According to r2SCAN+U (on a learned potential's structures, which DFT didn't relax again where its forces were small, with any size correction from that potential's own relaxations), knebelite (MnFeSiO$_4$) (ion: Cu, by: interstitial, directions: 1) has a copper interstitial migration energy along the most favorable pathway of 1.073 eV.